DFT results

Formula & Symmetry & Functional & Atomic volume [A^3/atom] \\
\hline
RhAg8 & I4/mmm & MACE-MPA-0 (machine-learned potential) & 17.5 \\